Simulation summary

With rev-vdW-DF2, we obtain for tetragonal ordered HgCl$_{0.5}$I$_{0.5}$ in I4mm a lowest ω$_{opt}$(Γ) (< 0 if imaginary) of 31.03 1/cm.
With EAM (force field), we obtain for gamma-TiCu in P4/nmm (at 2 GPa) a lowest ω$_{opt}$(Γ) (< 0 if imaginary) of 171.8 1/cm.
In experiments on unstrained SiC (3C, F-43m), the electronic permittivity is 6.52 (300 K). In experiments on unstrained SiC (3C, zincblende, F-43m), the refractive index is 2.7 (298 K). Calculations on beta-carborundum (+3% biaxial strain in the (110) plane, other dimensions held) with GGA-PBEsol yield a lowest ω$_{opt}$(Γ) (< 0 if imaginary) of 714.9 1/cm, a mean clamped-ion dielectric constant of 7.265 and a static refractive index n(0) averaged over directions of 2.695.
Calculations on cubic rubidium magnesium trifluoride (RbMgF$_{3}$) in Pm$\bar{3}$m (on the lattice of CsMgF3) with GGA-PBEsol yield a lowest ω$_{opt}$(Γ) (< 0 if imaginary) of 119.0 1/cm, a mean clamped-ion dielectric constant of 2.180, a static refractive index n(0) averaged over directions of 1.477 and a Δn (n$_{e}$ − n$_{o}$) of 0.000.
Calculations on rhombohedral ordered Mg$_{0.5}$Zn$_{0.5}$O in R$\bar{3}$m (+2% uniaxial strain along [1-100]) with GGA-PBEsol yield a lowest ω$_{opt}$(Γ) (< 0 if imaginary) of 145.1 1/cm.
Calculations on monoclinic Mo$_{3}$GeSi$_{5}$ in Cm with PET-OMat-S (machine-learned potential) yield a lowest ω$_{opt}$(Γ) (< 0 if imaginary) of 148.5 1/cm.
Calculations on C11b CuZr$_{2}$ with GGA-PBE yield a lowest ω$_{opt}$(Γ) (< 0 if imaginary) of 128.0 1/cm.
Calculations on trigonal Cd$_{4}$Mg$_{2}$S$_{3}$Se$_{3}$ in P3m1 with MACE-MPA-0 (machine-learned potential) yield a lowest ω$_{opt}$(Γ) (< 0 if imaginary) of 24.16 1/cm.
With MACE-MPA-0 (machine-learned potential), we obtain for W2MoCrC4 in Pmm2 a lowest ω$_{opt}$(Γ) (< 0 if imaginary) of 137.5 1/cm.
Calculations on monoclinic SnSi$_{3}$C$_{2}$Ge$_{2}$ in Cm with PET-OMat-S (machine-learned potential) yield a lowest ω$_{opt}$(Γ) (< 0 if imaginary) of 93.86 1/cm.
Calculations on tetragonal KMgScN$_{2}$ in P$\bar{4}$m2 (+2.4% uniaxial strain along [001], other dimensions held) with AM05 yield a lowest ω$_{opt}$(Γ) (< 0 if imaginary) of 51.45 1/cm.
With GGA-PBE, we obtain for trigonal ordered Ga$_{0.5}$Al$_{0.5}$P in P3m1 (at 0.5 GPa) a lowest ω$_{opt}$(Γ) (< 0 if imaginary) of 92.16 1/cm.